[r2SCAN+rVV10] Si-terminated bare CoSi2(111) surface (outermost trilayer Si-Co-Si), Ru atom (bonded to 4 O, and to Co of the surface) of intact adsorbed RuO4, areal coverage of 0.91 per square nanometer (remark: partly dissociated, with a bond stretched by over 18%; may be in another magnetic state; at best metastable, as a reacted form is lower; a bond of the surface opens): d_min(Ru–O) = 1.97 Å, longest Ru–O bond length = 2.00 Å, Ru(adsorbate)-Co(surface) bond distance = 2.41 Å, height along the surface normal, measured from the adsorbate-free slab's topmost heavy atom = 1.6 Å